Calculated properties

| formula | system | functional | remark | electron injection barrier at the electrode from which the polarization points away [eV] | n-type Schottky barrier with polarisation pointing towards the interface [eV] | hole barrier height for polarization directed away from the interface [eV] | p-type Schottky barrier with polarisation pointing towards the interface [eV] |
|---|---|---|---|---|---|---|---|
| a shorted capacitor of wurtzite Al0.86B0.14N (0001) between W(111) electrodes | 8 cation planes thick, ordered alloy with zigzag chains of the rarer cation, bcc W strained to fit the film, abrupt single-domain model | RPBE on r²SCAN+rVV10 geometries | the same calculation in HSE06 missed its lab check | 2.61 | 1.98 | 1.87 | 2.50 |
| polar Pca2_1 ZrO2(111) slab between the (0001) faces of two ruthenium electrodes shorted together | 6 cation planes thick, hcp Ru strained to fit the film, abrupt single-domain model, polarization counted from cubic fluorite, with 1/2 N added for each outermost cation at its top interface, polarized toward the top interface | LDA on r²SCAN+rVV10 geometries | the same calculation in HSE06 missed its lab check | 1.39 | 1.71 | 2.40 | 2.08 |
| shorted capacitor of wurtzite Al0.67Sc0.33N (0001) on Pt(111) and under Zr-ended ZrN(111) | 8 cation planes thick, ordered alloy with zigzag chains of the rarer cation, fcc Pt and rock-salt ZrN strained to fit the film, abrupt single-domain model, polarized toward the top interface | PBEsol with a finer k-mesh on r²SCAN+rVV10 geometries | the same calculation in HSE06 missed its lab check; a band edge may be pinned at the Fermi level | 1.38 | 0.26 | 1.13 | 2.25 |
| short-circuited SrVO3(001)/wurtzite GaN(0001)/SrVO3(001) capacitor with VO2-terminated electrodes | single-domain ferroelectric 8 cation planes thick, misfit taken up by straining cubic perovskite SrVO3, abrupt interfaces | spin-polarized r²SCAN+rVV10 on geometries relaxed without spin | the same calculation in HSE06 missed its lab check; an electrode reconstructed; sensitive to spin; a band edge is near the Fermi level in r2SCAN+rVV10, so carriers may spill into the film; in GaN, electron barriers came out too high and hole barriers too low | 1.72 | -0.27 | 0.61 | 2.61 |
| polar Pca2_1 HfO2(001) slab between the (110) faces of two molybdenum electrodes shorted together | single-domain, abrupt, 8 cation planes, bcc Mo strained to the film, polarization zero at cubic fluorite, top interface: 1/2 O out and 1/2 N in per outermost cation, polarization pointing at the top interface | LDA on r²SCAN+rVV10 geometries | the same calculation in HSE06 missed its lab check | 1.47 | 1.24 | 2.81 | 3.04 |
| shorted capacitor of tetragonal (P4mm) BaTiO3 (001) on SrO-ended SrRuO3(001) and under TiN(001) | 17 cation planes thick, ending in TiO2, cubic perovskite SrRuO3 and rock-salt TiN strained to fit the film, abrupt single-domain model, polarized away from the top interface, reached by spontaneous reversal from the opposite polarity | LDA on r²SCAN+rVV10 geometries | the same calculation in HSE06 missed its lab check; the top electrode is strained by up to 6.1%; sensitive to spin; carriers spilled into the film in r2SCAN+rVV10, so barriers and fields reflect a pinned band edge, not the interface | -0.04 | -0.04 | 1.82 | 1.82 |
| polar Pca2_1 ZrO2(001) slab between the (110) faces of two molybdenum electrodes shorted together | 8 cation planes thick, bcc Mo strained to fit the film, abrupt single-domain model, polarization counted from cubic fluorite, with 1 O removed for each outermost cation at its top interface, polarized away from the top interface | TASK on r²SCAN+rVV10 geometries | the same calculation in HSE06 missed its lab check | 1.46 | 1.69 | 3.66 | 3.43 |
| polar Pca2_1 Hf0.5Zr0.5O2(111) slab between the (0001) faces of two ruthenium electrodes shorted together | 6 cation planes thick, ordered alloy, hcp Ru strained to fit the film, abrupt single-domain model, polarization counted from cubic fluorite, with Zn in place of all the outermost cations and 1 O removed for each outermost cation at its top interface, polarized toward the top interface | RPBE on r²SCAN+rVV10 geometries | the same calculation in HSE06 missed its lab check | 1.66 | 2.38 | 2.47 | 1.75 |